a Cu₃Cd gate electrode on a-SiO₂ was studied in r²SCAN with HSE06 band edges (remark: a learned potential made the glass; doubtful), where its p-type Schottky barrier equals 5.44 eV.